Calculated properties

- triclinic ordered Hf0.25Zr0.75O2 (space group P1, #1), Hf_Zr (q = 0) (site 3 of 3), 36-atom supercell: HSE06@PBE calculated widest gap near the Fermi level 5.640 eV, calculated gap between filled and empty levels 5.640 eV